Simulation summary

[HSE06 + transition-state theory with a kT/h prefactor] near-interface Si dangling bond with two C and one N back-bonds at nitrided SiO2 on 4H-SiC(11-20), 0.6 Å into the 4H-SiC from interface 1, total charge 0, reaction: Si-H → H in one of that atom's back bonds (remark: one path at one site in one model; the bonds that change differ from those named; this method missed its lab check): log10 of the ZPE-corrected forward rate constant in s⁻¹ at 125 °C = -27.5, log10 of the ZPE-corrected forward rate constant in s⁻¹ at 400 °C = -10.8, common logarithm of the zero-point-corrected back-reaction rate in s⁻¹ at 125 °C = 6.4, common logarithm of the zero-point-corrected back-reaction rate in s⁻¹ at 400 °C = 9.3
[HSE06 + transition-state theory with a kT/h prefactor] near-interface Si dangling-bond defect backed by one Si and two O in SiO2 on Si(110), 1.4 Å into the amorphous SiO2 from interface 1, total charge 0, reaction: Si• + H2 → Si-H + H (remark: one path at one site in one model; the released atom ends up bonded, not free; this method missed its lab check): log10 of the ZPE-corrected forward rate constant in s⁻¹ at 125 °C = 3.7, log10 of the ZPE-corrected forward rate constant in s⁻¹ at 400 °C = 7.7, common logarithm of the zero-point-corrected back-reaction rate in s⁻¹ at 125 °C = 4.0, common logarithm of the zero-point-corrected back-reaction rate in s⁻¹ at 400 °C = 7.9